At the r2SCAN level, Sc3TaAl8 (R3m, rhombohedral) shows a bulk modulus B of 110 GPa. At the r2SCAN level, Ni3PdAl4 (P4/mmm, tetragonal) shows a bulk modulus B of 174 GPa.